Computed values

At the PBEsol on HSE06 geometries level, S on O's site next to a vacancy of Ga in β-Ga2O3 [C2/m] (charge 0, spin 1/2, on the Ga site with 4 O at a mean 1.84 Å and the O site with 3 Ga at a mean 1.87 Å, about C1 symmetry, nucleus: Ga with 6 O at 1.95 to 2.13 Å, 3.43 Å from the atom with the most spin) (remark: a lower, rearranged state exists) shows a ⁶⁹Ga quadrupolar coupling constant CQ of -17.3 MHz and an integrated spin magnetization in the atom's Voronoi volume of -0.002 electrons. According to DD-PBE0 on HSE06 geometries, Hg on Ga's site in wurtzite GaN [P63mc] (charge 0, spin 1/2, about Cs symmetry, nucleus: Ga with 4 N at 1.94 to 1.95 Å, 3.51 Å from the atom with the most spin) has a ⁶⁹Ga quadrupolar coupling constant CQ of 1.68 MHz and an integrated spin magnetization in the atom's Voronoi volume of -0.002 electrons.